Computed values

Within r2SCAN+U, SrMnO(BO₃) (Pnma, orthorhombic) is found to have a formation energy from the elements of -2.75 eV per atom.